Simulation summary

the reaction C2H2* → 2 CH* on Si-terminated Mo3Si(110) precovered with 17.7 Si per nm² (1.35 nm² cell) was studied in harmonic transition-state theory on r2SCAN+rVV10//rev-vdW-DF2 (remark: the same calculation in rev-vdW-DF2 missed its lab check on clean surfaces' barriers; the surface itself rearranges; the search may have missed a lower arrangement of the layer; the barrier may be too low, as DFT didn't follow the whole path), where its log10 of the forward rate constant in s⁻¹ at 200 °C equals -1.3, its log10 of the forward rate constant in s⁻¹ at 300 °C equals 1.2, its log10 of the forward rate constant in s⁻¹ at 400 °C equals 3.0 and its log10 γ at 300 °C, γ = reaction probability per gas-surface collision equals 0.0. Within harmonic transition-state theory on optB88-vdW//rev-vdW-DF2, the reaction RuOF4* → RuF4* + O* on Ru(0001) precovered with 11.8 Si per nm² (1.02 nm² cell) (remark: the same calculation in rev-vdW-DF2 missed its lab check on clean surfaces' barriers; the surface itself rearranges; an adsorbed state may be short-lived; it may split as it lands; the layer has a lower arrangement that the search missed; no saddle was found on the path; may be too fast, as any rise to the separated fragments isn't counted; further bonds break past the saddle) is found to have a log10 of the forward rate constant in s⁻¹ at 200 °C of 13.0, a log10 of the forward rate constant in s⁻¹ at 300 °C of 13.1 and a log10 of the forward rate constant in s⁻¹ at 400 °C of 13.1. Within harmonic transition-state theory on optB88-vdW//rev-vdW-DF2, the elementary step CH<sub>3</sub>CH<sub>2</sub>CH* + * → CH<sub>3</sub>CH<sub>2</sub>C* + H* on Rh(100) (remark: the same calculation in rev-vdW-DF2 missed its lab check on barriers) is found to have a log10 of the forward rate constant in s⁻¹ at 200 °C of 12.5, a log10 of the forward rate constant in s⁻¹ at 300 °C of 12.6, a log10 of the forward rate constant in s⁻¹ at 400 °C of 12.6 and a log10(k<sub>rev</sub>/s⁻¹) at 300 °C, per site at unit coverages of 5.2. the reaction Ir(EtCp)(cod)* → Ir(EtCp)* + cod* on Ir(100) (cod: 1,5-cyclooctadiene) was studied in harmonic transition-state theory on optB88-vdW//rev-vdW-DF2 (remark: the same calculation in rev-vdW-DF2 missed its lab check on barriers; only an estimate, as no saddle converged), where its log10 of the forward rate constant in s⁻¹ at 200 °C equals -17.0, its log10 of the forward rate constant in s⁻¹ at 300 °C equals -11.5, its log10 of the forward rate constant in s⁻¹ at 400 °C equals -7.7, its log10(k<sub>rev</sub>/s⁻¹) at 300 °C, per site at unit coverages equals -41.7 and its log10 γ at 300 °C, γ = reaction probability per gas-surface collision equals -13.8. the reaction Mo(CH2CHCH2)Cp(CO)2* + O* → Mo(cyclo[CCHCHCHCH])(CH2CHCH2)(CO)2* + OH* on Mo(110) precovered with 9.1 O per nm² (simulation cell of 1.75 nm² in the surface plane) was studied in harmonic transition-state theory on rev-vdW-DF2 (remark: this method missed its lab check on clean surfaces' barriers; may be too fast, as any rise to the separated fragments isn't counted), where its log10 k<sub>fwd</sub> (s⁻¹ per site, unit coverages) at 200 °C equals -6.6, its log10 k<sub>fwd</sub> (s⁻¹ per site, unit coverages) at 300 °C equals -3.4 and its log10 k<sub>fwd</sub> (s⁻¹ per site, unit coverages) at 400 °C equals -1.1. the reaction Ni(dmap)2* → Ni(dmap)* + dmap* on Ni/Si-terminated NiSi(111) precovered with 1.3 dmap per nm² (1.54 nm² cell, dmap: 1-dimethylamino-2-propoxide) was studied in harmonic transition-state theory on RPBE//rev-vdW-DF2 (remark: an earlier saddle may be higher; may be too fast, as any rise to the separated fragments isn't counted), where its log10 of the forward rate constant in s⁻¹ at 200 °C equals 6.7, its log10 of the forward rate constant in s⁻¹ at 300 °C equals 7.7, its log10 of the forward rate constant in s⁻¹ at 400 °C equals 8.4 and its log10 of the unblocked reaction probability per gas-surface encounter at 300 °C (no blocking by the layer) equals 0.0. Within harmonic transition-state theory on RPBE//rev-vdW-DF2, the reaction HI* → H* + I* on Al/Cu-terminated θ-CuAl2(101) (remark: the saddle is mainly another motion than the bond's breaking) is found to have a log10 of the forward rate constant in s⁻¹ at 200 °C of 12.6, a log10 of the forward rate constant in s⁻¹ at 300 °C of 12.7, a log10 of the forward rate constant in s⁻¹ at 400 °C of 12.7, a log10(k<sub>rev</sub>/s⁻¹) at 300 °C, per site at unit coverages of -0.3 and a log10 γ at 300 °C, γ = reaction probability per gas-surface collision of -2.7. the reaction HfNI2* → HfI2* + N* on Hf/N-terminated HfN(100) was studied in harmonic transition-state theory on rev-vdW-DF2 (remark: this method missed its lab check on barriers), where its log10 of the forward rate constant in s⁻¹ at 200 °C equals -20.7, its log10 of the forward rate constant in s⁻¹ at 300 °C equals -14.9, its log10 of the forward rate constant in s⁻¹ at 400 °C equals -10.8 and its log10(k<sub>rev</sub>/s⁻¹) at 300 °C, per site at unit coverages equals 7.5. the reaction Si2H6* → 2 SiH3* on Si-terminated CoSi2(111) precovered with 3.4 (EtCp) per nm² (simulation cell of 1.49 nm² in the surface plane) was studied in harmonic transition-state theory on RPBE//rev-vdW-DF2 (remark: the layer has a lower arrangement that the search missed; DFT didn't follow the whole path; the reactant is unbound in this method, so this means little), where its log10 of the forward rate constant in s⁻¹ at 200 °C equals -23.4, its log10 of the forward rate constant in s⁻¹ at 300 °C equals -17.5 and its log10 of the forward rate constant in s⁻¹ at 400 °C equals -13.4. Within harmonic transition-state theory on rev-vdW-DF2, the elementary step AlH<sub>2</sub>Cl* + * → AlHCl* + H* on NiAl(100) with Al termination (remark: this method missed its lab check on barriers) is found to have a log10 of the forward rate constant in s⁻¹ at 200 °C of 9.4, a log10 of the forward rate constant in s⁻¹ at 300 °C of 10.1, a log10 of the forward rate constant in s⁻¹ at 400 °C of 10.6, a log10(k<sub>rev</sub>/s⁻¹) at 300 °C, per site at unit coverages of 8.3 and a log10 γ at 300 °C, γ = reaction probability per gas-surface collision of 0.0. Within harmonic transition-state theory on r2SCAN+rVV10//rev-vdW-DF2, the reaction Ru(tmm)* → Ru* + tmm* on Al/Ru-terminated RuAl(110) (tmm: trimethylenemethane) (remark: the same calculation in rev-vdW-DF2 missed its lab check on barriers; the slab's lower magnetic state isn't used) is found to have a log10 of the forward rate constant in s⁻¹ at 200 °C of 2.5, a log10 of the forward rate constant in s⁻¹ at 300 °C of 4.3, a log10 of the forward rate constant in s⁻¹ at 400 °C of 5.6 and a log10(k<sub>rev</sub>/s⁻¹) at 300 °C, per site at unit coverages of 8.7.